formula; symmetry; method; remark; result
HfZrNbN3; P-6m2; PET-MAD-S 1.6 (machine-learned potential); -; "isotropic shear modulus μ (Hill approximation) 177.8 GPa; polycrystalline Young's modulus (Hill) 427.2 GPa; stiffness matrix element C11 486.3 GPa; stiffness matrix element C12 130.2 GPa; stiffness matrix element C13 91.96 GPa; stiffness matrix element C33 542.0 GPa"
trigonal In3Ga3Sb4As2; P3m1, no. 156; PET-MAD-S 1.6+D3(BJ) (machine-learned potential); -; "isotropic shear modulus μ (Hill approximation) 25.46 GPa; polycrystalline Young's modulus (Hill) 65.43 GPa; stiffness matrix element C11 84.95 GPa; stiffness matrix element C12 35.12 GPa; stiffness matrix element C13 27.28 GPa; stiffness matrix element C33 108.0 GPa"
rhombohedral NiCo3GeSi3; R3, no. 146; PET-OMat-S (machine-learned potential); -; "isotropic shear modulus μ (Hill approximation) 89.50 GPa; polycrystalline Young's modulus (Hill) 232.1 GPa; stiffness matrix element C11 319.4 GPa; stiffness matrix element C12 128.3 GPa; stiffness matrix element C13 126.8 GPa; stiffness matrix element C33 310.6 GPa"
trigonal SrRuIrSe6; P312, no. 149; SevenNet-l3i5 (machine-learned potential); -; "isotropic shear modulus μ (Hill approximation) 12.43 GPa; polycrystalline Young's modulus (Hill) 34.88 GPa; stiffness matrix element C11 95.36 GPa; stiffness matrix element C12 68.54 GPa; stiffness matrix element C13 39.70 GPa; stiffness matrix element C33 70.79 GPa"
orthorhombic Cs2PtCl2Br2; Pmm2, no. 25; rev-vdW-DF2; -; "isotropic shear modulus μ (Hill approximation) 6.97 GPa; polycrystalline Young's modulus (Hill) 17.40 GPa; Poisson's ratio (Voigt–Reuss–Hill average) 0.248; polycrystalline longitudinal sound velocity 2.224 km s⁻¹; polycrystalline transverse sound velocity 1.287 km s⁻¹"
monoclinic Pb4SeS2Te; C2/m, no. 12; LDA; -; "isotropic shear modulus μ (Hill approximation) 33.78 GPa; polycrystalline Young's modulus (Hill) 85.03 GPa; Γ-point frequency of the computational cell's topmost phonon branch 189.3 cm^-1; Poisson's ratio (Voigt–Reuss–Hill average) 0.259; polycrystalline longitudinal sound velocity 3.496 km s⁻¹; polycrystalline transverse sound velocity 1.995 km s⁻¹"
tetragonal Mg3RhCd2; P4/mmm, no. 123; PET-OMAD-S (machine-learned potential); -; "isotropic shear modulus μ (Hill approximation) 31.90 GPa; polycrystalline Young's modulus (Hill) 82.33 GPa; stiffness matrix element C11 100.1 GPa; stiffness matrix element C12 53.44 GPa; stiffness matrix element C13 54.69 GPa; stiffness matrix element C33 72.63 GPa"
monoclinic In2BiSbSe4; P2/m, no. 10; PET-OMAD-S (machine-learned potential); -; "isotropic shear modulus μ (Hill approximation) 15.01 GPa; polycrystalline Young's modulus (Hill) 40.56 GPa; Poisson's ratio (Voigt–Reuss–Hill average) 0.351; polycrystalline longitudinal sound velocity 3.107 km s⁻¹; polycrystalline transverse sound velocity 1.488 km s⁻¹; θ_D from elastic constants 166.4 K"
orthorhombic ordered AlAs0.8Sb0.2; Imm2, no. 44; PET-OMAD-S (machine-learned potential); -; "isotropic shear modulus μ (Hill approximation) 34.36 GPa; polycrystalline Young's modulus (Hill) 87.20 GPa; Poisson's ratio (Voigt–Reuss–Hill average) 0.269; Vickers hardness predicted by an empirical model 5.188 GPa; polycrystalline longitudinal sound velocity 5.316 km s⁻¹; polycrystalline transverse sound velocity 2.989 km s⁻¹"
tetragonal Ni4Zn3Al; I4/mmm, no. 139; SevenNet-l3i5 (machine-learned potential); -; "isotropic shear modulus μ (Hill approximation) 37.06 GPa; polycrystalline Young's modulus (Hill) 103.0 GPa; stiffness matrix element C11 215.8 GPa; stiffness matrix element C12 108.0 GPa; stiffness matrix element C13 150.3 GPa; stiffness matrix element C33 157.9 GPa"
half-Heusler LiCaP; F-43m, no. 216; LDA; -; "isotropic shear modulus μ (Hill approximation) 21.21 GPa; polycrystalline Young's modulus (Hill) 55.37 GPa; stiffness matrix element C11 91.53 GPa; stiffness matrix element C12 25.44 GPa; stiffness matrix element C44 15.64 GPa"
monoclinic Fe4AlGaB4; C2/m, no. 12; SevenNet-l3i5 (machine-learned potential); -; "isotropic shear modulus μ (Hill approximation) 72.41 GPa; polycrystalline Young's modulus (Hill) 195.7 GPa; Γ-point frequency of the computational cell's topmost phonon branch 740.6 cm^-1; mixing energy relative to Fe2AlB2 and Fe2GaB2 in the Cmmm structure 2.535 meV per atom; Poisson's ratio (Voigt–Reuss–Hill average) 0.351; polycrystalline longitudinal sound velocity 7.069 km s⁻¹"
VNi6Sn; P4/mmm; PET-OMat-S (machine-learned potential); -; "isotropic shear modulus μ (Hill approximation) 79.96 GPa; polycrystalline Young's modulus (Hill) 208.9 GPa; stiffness matrix element C11 260.9 GPa; stiffness matrix element C12 140.1 GPa; stiffness matrix element C13 142.3 GPa; stiffness matrix element C33 249.1 GPa"
tetragonal SrAgSi3; I4mm, no. 107; PET-OMAD-S (machine-learned potential); -; "isotropic shear modulus μ (Hill approximation) 34.44 GPa; polycrystalline Young's modulus (Hill) 90.01 GPa; stiffness matrix element C11 114.4 GPa; stiffness matrix element C12 61.07 GPa; stiffness matrix element C13 54.85 GPa; stiffness matrix element C33 128.5 GPa"
tetragonal Hf2Zr2C; P4/mmm, no. 123; SevenNet-0 (machine-learned potential); -; "isotropic shear modulus μ (Hill approximation) 37.93 GPa; polycrystalline Young's modulus (Hill) 104.0 GPa; stiffness matrix element C11 256.1 GPa; stiffness matrix element C12 84.62 GPa; stiffness matrix element C13 77.19 GPa; stiffness matrix element C33 226.2 GPa"
tetragonal Rb3O4F; I4/mmm, no. 139; SevenNet-l3i5 (machine-learned potential); -; "isotropic shear modulus μ (Hill approximation) 10.77 GPa; polycrystalline Young's modulus (Hill) 27.27 GPa; stiffness matrix element C11 36.94 GPa; stiffness matrix element C12 16.84 GPa; stiffness matrix element C13 8.21 GPa; stiffness matrix element C33 35.59 GPa"
RbCsMgBr3Cl; Imm2; PBEsol; -; "isotropic shear modulus μ (Hill approximation) 8.28 GPa; polycrystalline Young's modulus (Hill) 21.65 GPa; Γ-point frequency of the computational cell's topmost phonon branch 242.4 cm^-1; mixing energy relative to RbCsMgCl4 and RbCsMgBr4 in the I4mm structure -6.603 meV per atom; Poisson's ratio (Voigt–Reuss–Hill average) 0.307; polycrystalline longitudinal sound velocity 2.825 km s⁻¹"
MoCoRh5In; Pmmm; PET-OMat-S (machine-learned potential); -; "isotropic shear modulus μ (Hill approximation) 108.4 GPa; polycrystalline Young's modulus (Hill) 275.1 GPa; Poisson's ratio (Voigt–Reuss–Hill average) 0.269; polycrystalline longitudinal sound velocity 5.526 km s⁻¹; polycrystalline transverse sound velocity 3.107 km s⁻¹; θ_D from elastic constants 422.1 K"
rhombohedral potassium calcium iodide; R-3, no. 148; PET-OMat-S (machine-learned potential); -; "isotropic shear modulus μ (Hill approximation) 4.30 GPa; polycrystalline Young's modulus (Hill) 11.51 GPa; stiffness matrix element C11 18.90 GPa; stiffness matrix element C12 10.84 GPa; stiffness matrix element C13 8.58 GPa; stiffness matrix element C33 15.08 GPa"
trigonal Ru2Al2Ge; P-3m1, no. 164; MACE-MPA-0 (machine-learned potential); -; "isotropic shear modulus μ (Hill approximation) 67.52 GPa; polycrystalline Young's modulus (Hill) 176.5 GPa; stiffness matrix element C11 234.4 GPa; stiffness matrix element C12 114.8 GPa; stiffness matrix element C13 103.5 GPa; stiffness matrix element C33 259.4 GPa"
GaVO4; Cmcm; PET-MAD-S 1.6 (machine-learned potential); -; "isotropic shear modulus μ (Hill approximation) 61.53 GPa; polycrystalline Young's modulus (Hill) 155.4 GPa; Poisson's ratio (Voigt–Reuss–Hill average) 0.263; polycrystalline longitudinal sound velocity 6.557 km s⁻¹; polycrystalline transverse sound velocity 3.719 km s⁻¹; θ_D from elastic constants 545.6 K"
orthorhombic Ir3Pd3Ge2Si; Amm2, no. 38; MACE-MPA-0 (machine-learned potential); doubtful: the cell is unstable against strain in DFT; "isotropic shear modulus μ (Hill approximation) 49.99 GPa; polycrystalline Young's modulus (Hill) 138.6 GPa; Poisson's ratio (Voigt–Reuss–Hill average) 0.387; polycrystalline longitudinal sound velocity 4.492 km s⁻¹; polycrystalline transverse sound velocity 1.931 km s⁻¹; θ_D from elastic constants 265.1 K"
tetragonal Ti4WCo3; P4/mmm, no. 123; SevenNet-l3i5 (machine-learned potential); -; "isotropic shear modulus μ (Hill approximation) 21.94 GPa; polycrystalline Young's modulus (Hill) 63.04 GPa; stiffness matrix element C11 205.5 GPa; stiffness matrix element C12 143.5 GPa; stiffness matrix element C13 150.7 GPa; stiffness matrix element C33 185.1 GPa"
orthorhombic Mg2CdZnSe4; Amm2, no. 38; PET-OMAD-S+D3(BJ) (machine-learned potential); -; "isotropic shear modulus μ (Hill approximation) 15.22 GPa; polycrystalline Young's modulus (Hill) 41.75 GPa; Poisson's ratio (Voigt–Reuss–Hill average) 0.372; polycrystalline longitudinal sound velocity 4.054 km s⁻¹; polycrystalline transverse sound velocity 1.832 km s⁻¹; θ_D from elastic constants 210.8 K"